DFT results

Calculations on orthorhombic W2MoO9 (Cmmm) (+0.75% strain applied along the [010] axis) with PET-OMat-S (machine-learned potential) yield a strain energy per atom of 0.847 meV per atom and a stress along the uniaxial loading direction (positive for tension) of 2.386 GPa. Calculations on titanite-type MnSi2O5 (FM ordering) with PBEsol yield a largest local magnetic moment (spin contribution) of 4.004 μB. Calculations on tetragonal PdSi (palladium monosilicide) (P4/nmm) with PBE yield a theoretical density of 7.704 g/cm³, a mean nearest-neighbour (NN) spacing of 2.468 Å, a lattice parameter a of 3.395 Å, a length of lattice vector c of 5.030 Å and a Pd-site bond length averaged over the 10 nearest neighbours of 2.698 Å. Experiment gives PdSi (MnP type, Pnma) a density of 7.693 g/cm³ (X-ray density). With HSE06@PBE, we obtain for hexagonal Mo2SSe3 (P-6m2) a theoretical E_gap of 0.99 eV. Calculations on monoclinic In3P2As (Cm) with PBEsol yield a cell volume per atom of 26.3 Å³ per atom. Calculations on rhombohedral Hg6SSe5 (R3) (cell parameters taken from Cd6SSe5) with PBEsol yield an elastic stiffness c44 of 10.96 GPa, a Poisson's ratio (Voigt–Reuss–Hill average) of 0.394, a speed of sound (longitudinal, polycrystalline) of 3.003 km s⁻¹, a shear sound speed (polycrystalline) of 1.255 km s⁻¹ and an elastic Debye temperature θD of 140.0 K. Calculations on Ga4AlP5 (Imm2) (-1.2% biaxial strain in the (001) plane) with PBE yield a lattice parameter a of 3.848 Å, a b-axis length of 19.23 Å, a length of lattice vector c of 5.558 Å, a theoretical density of 3.720 g/cm³, a mean nearest-neighbour (NN) spacing of 2.371 Å and a smallest first-neighbour distance of aluminum of 2.369 Å. Calculations on tetragonal LaGaAs (I-4m2) (-2% equibiaxial strain in (100)) with PBE+D3(BJ) yield an electronic DOS in a window of about ±0.2 eV centered on the Fermi energy of 0.303 states/eV per atom, a strain energy per atom of 4.974 meV per atom and a ⟨σ∥⟩ (tension positive) of -1.883 GPa. Calculations on orthorhombic Ta2O5 (tantala) (Cmmm) with PBEsol (remark: without LO-TO splitting) yield a top zone-centre optical mode of 855 cm^-1. With PBE, we obtain for orthorhombic SiGe2 (Pnnm) a cell volume per atom of 18.7 Å³ per atom. With PBEsol, we obtain for tetragonal La2TiGaO6 (P4/mmm) a theoretical density of 6.925 g/cm³, a mean nearest-neighbour (NN) spacing of 2.096 Å, a lattice parameter a of 3.884 Å, a length of lattice vector c of 7.812 Å and a Ga-site bond length averaged over the 6 nearest neighbours of 1.938 Å. Calculations on monoclinic SnGe2SiO8 (C2/m) (uniaxial ε_[001] = +1%, ε⊥ = 0) with PBE+D3(BJ) yield a mh* (harmonic average over directions) of 1.475 m_0. Calculations on a sheet of WMoSe4 (+1% biaxial strain in its plane) with PBE0@PBE yield a theoretical E_gap of 2.54 eV. With PBE, we obtain for orthorhombic Pt3Zn3Ga2 (Pmm2) an E_form of -0.37 eV/atom. Calculations on GaAl2P2As (Cm) with LDA yield a mh* (harmonic average over directions) of 0.247 m_0. Calculations on TiMoAlC (P-3m1) (at 2 GPa) with PBE yield an electronic DOS in a window of about ±0.2 eV centered on the Fermi energy of 0.304 states/eV per atom.